Simulation summary

r²SCAN+rVV10 run on Al2SnGeS6 [Fdd2], (001) surface (remark: may be polar) finished: γ_surf = 0.46 J m-2
r²SCAN run on Mg2Ge2As3P (31-1) [C2] (remark: may be polar) finished: γ_surf = 0.79 J m-2
r²SCAN run on Sc3TiO6 (111) [Ia-3] finished: γ_surf = 1.08 J m-2
r²SCAN run on Sc2NiSi [P21/m], (100) surface, no spin finished: γ_surf = 1.13 J m-2
r²SCAN+D4 run on P (201) [C2/m] finished: γ_surf = 0.15 J m-2
r²SCAN run on Ir3Zn2Si (010) [Cmmm] finished: γ_surf = 1.93 J m-2
r²SCAN run on Ca2Ru2O7 (110) [Fd-3m] finished: γ_surf = 1.32 J m-2
r²SCAN run on SrS3 (010) [Aea2] finished: γ_surf = 0.32 J m-2
r²SCAN run on Mn2Co3Si (11-22) [P63/mmc] finished: γ_surf = 2.21 J m-2
r²SCAN+rVV10 run on ordered MgTe0.25Se0.75 (11-20) [R3m] finished: γ_surf = 0.55 J m-2
r²SCAN run on YWC2 [Pnma], (102) surface finished: γ_surf = 1.92 J m-2
r²SCAN run on KZn2(HPO4)(PO4) [P-1], (010) surface plane finished: γ_surf = 0.44 J m-2
PBEsol run on Ti4Ni4Ge7 [I4/mmm], (321) surface, no spin finished: γ_surf = 1.72 J m-2
r²SCAN run on Ge5Si11 [P1], (12-2) surface (remark: may be polar) finished: γ_surf = 1.51 J m-2
r²SCAN run on C15 LaRh2 (311) [Fd-3m] finished: γ_surf = 1.58 J m-2
r²SCAN+rVV10 run on CuAlTeSe (010) [Cc] finished: γ_surf = 0.52 J m-2